First-principles data

[DFT-r2SCAN] RhPtGa2 [P21] (remark: the crystal is unstable): energy to give off solid Ga = 0.54 eV per atom
[DFT-r2SCAN] cubic RuRh₃Ga₄ [Im-3m]: energy to give off solid Ga = 1.04 eV per atom